V₃O₇ in Pmmn, No. 59 by MS1 => largest local spin magnetic moment μ_spin 0.935 μB
FeF₂ in C2/m, No. 12, (1 1 0) face, 9.2 Å slab by PBEsol (remark: not the ground state) => largest local spin magnetic moment μ_spin 3.611 μB
LiSr2Fe2N3 in C2/c by HSE06 => largest local spin magnetic moment μ_spin 2.897 μB
UGa₃ in Pm-3m, No. 221, Cd-for-Ga substitution, site fraction 1/24 by rVV10 (remark: doubtful: the result may have an error that comes from the set-up or the analysis) => largest local spin magnetic moment μ_spin 2.119 μB